Computed values

Within r²SCAN, Os on the Hf site in monoclinic HfO2 (overall spin moment 2 μB when the defect charge is +2, 3 μB when it is +1) (remark: a lower electronic state was found; such values missed their lab check) is found to have an emission linewidth at 0 K for electron capture by the +2 charge state of 0.54 eV.
A lattice vacancy in Si (overall spin moment 0 μB when the defect charge is +2, 1 μB when it is +1) was studied in HISS (remark: may be wrong, to judge by measurements; such values missed their lab check), where its emission linewidth at 0 K for electron capture by the +2 charge state equals 0.11 eV.
Within r²SCAN, interstitial Ir in alpha-quartz SiO2 (P3221) (net spin 0 μB at charge +3 and 1 μB at charge +2, in a metastable form at charge +2) (remark: a lower electronic state was found; an unsure charge correction; one charge would lose its carrier to a band; such values missed their lab check) is found to have an emission linewidth at 0 K for electron capture by the +3 charge state of 0.57 eV.
Within DD-r2SCAN, a Ru interstitial defect in GaN (overall spin moment 0 μB when the defect charge is +2, 1 μB when it is +1) (remark: one charge is never the lowest (negative U); such values missed their lab check) is found to have a photoluminescence linewidth at 0 K for recombination of a valence-band hole with the defect in charge state +1 of 0.46 eV.
A Ti interstitial defect in 4H-SiC (overall spin moment 2 μB when the defect charge is +2, 3 μB when it is +1) was studied in HISS (remark: such values missed their lab check), where its emission linewidth at 0 K for electron capture by the +2 charge state equals 0.38 eV and its photoluminescence linewidth at 0 K for recombination of a valence-band hole with the defect in charge state +1 equals 0.41 eV.
A C interstitial defect in β-Si3N4 (P63/m) (overall spin moment 0 μB when the defect charge is +4, 1 μB when it is +3) was studied in DD-r2SCAN (remark: an unsure charge correction; such values missed their lab check), where its emission linewidth at 0 K for electron capture by the +4 charge state equals 0.65 eV.